formula	case	functional	remark	O 1s XPS binding energy shift vs. the mean over O atoms in the defect-free film [eV]
amorphous In-Ga-Zn oxide (In:Ga:Zn = 3:2:1)	O atom (neighbours In at 2.06 Å (which has 5 O), In at 2.09 Å (5 O), In at 2.10 Å (6 O); 2.58 Å from the defect) at an O vacancy holding one H (charge -1; as H on metal; the missing O was bonded to 3 In; nearest metals In at 1.9 Å, In at 2.0 Å, In at 2.4 Å, In at 3.0 Å and Ga at 3.5 Å)	HSE06 ΔSCF on r2SCAN geometries	not checked against measurements; a learned potential made the glass; metals trap two of the electrons, and in HSE06 such forms are almost never as stable as charge +1; without the cell's charged background, about 0.2 eV higher per unit of positive charge	-0.78